DFT results

Mo2N in I41/amd, Li migration by the interstitial mechanism by DFT-r2SCAN -> Bader charge of Li in the lowest-energy configuration 0.79 e, magnetic moment of Li in the lowest-energy state 0 Bohr magnetons, defect relaxation volume in the ground state 10.2 Å³, shortest Li-N distance in the lowest-energy state 1.98 Å, shortest Li-Mo distance in the lowest-energy state 2.12 Å
w-aluminum nitride, Li dopant on an Al site next to a Sc dopant on an Al site, charge -2, atom: Li with 4 N at 2.00 to 2.06 Å, part of the defect by DFT-r2SCAN -> ground-state q_Bader(Li) 0.83 e